At the MACE-MPA-0 (machine-learned potential) level, CdSiP2 in P-4m2 (at 2 GPa) (remark: without LO-TO splitting) shows a highest phonon wavenumber at q = 0 (without LO–TO splitting) of 426 cm^-1.

At the PBEsol level, Sn₃Cu₂Ni₆Pd in P3̄m1, no. 164 (at 1.5 gigapascals) shows a volume change of -0.831 %.

At the SevenNet-0 (machine-learned potential) level, AgIn in P-6m2 (-2% uniaxial strain along [11-20]) shows a strain energy Es of 0.088 meV/atom and a tension-positive uniaxial stress of -0.070 GPa.

At the PBE0@PBE level, Al₅GaP₃As₃ in P3m1, no. 156 ((0001)-plane biaxial strain: -1%) shows a calculated minimum direct band gap of 3.159 eV.